CsAgBrF (P63mc) | DFT (r2SCAN) | r2SCAN band gap without spin-orbit coupling 2.45 eV
HgCdS2 (Pmn21) | DFT (r2SCAN) | r2SCAN band gap without spin-orbit coupling 0.66 eV
SrYCuTe2Se (Cmcm) | DFT (r2SCAN) | r2SCAN band gap without spin-orbit coupling 0.91 eV
Cs2NaRhH6 (P-3m1) | DFT (r2SCAN) | r2SCAN band gap without spin-orbit coupling 3.27 eV